Simulation summary

CH3O adsorbed on Mo(110) precovered with 2.3 (Cp) per nm², 1.75 nm² cell
functional: optB88-vdW//rev-vdW-DF2
remark: the same calculation in rev-vdW-DF2 missed its lab check on clean surfaces; the clean surface's cell may differ in width
adsorption energy penalty vs. the clean surface (positive = weaker binding): 0.11 eV

chd adsorbed on Ru(0001) precovered with 1.9 (EtCp) per nm², 1.59 nm² cell, chd: 1,3-cyclohexadiene
functional: rev-vdW-DF2
remark: this method missed its lab check on clean surfaces; the clean surface's cell may differ in width
adsorption energy penalty vs. the clean surface (positive = weaker binding): 0.35 eV